Calculated properties

With RPBE ΔSCF on r²SCAN+rVV10 geometries, we obtain for a surface W atom (bonded to 10 W, and to O of the adsorbate; 0.1 Å above the adsorbate-free surface's top heavy atom; one of 2 alike) beside reacted MoO2Cl2 (split into ClMoO2 (on W) and Cl (on W)) on W(110) (clean surface) (coverage 0.88 per nm²) (remark: its lab check passed, but had no case like this; other products may be lower) a core-level W 4f7/2 binding energy (from the Fermi level, calibrated to one measured line) of 31.48 eV and a core-level W 4f7/2 binding-energy shift (relative to the substrate's own line) of 0.08 eV.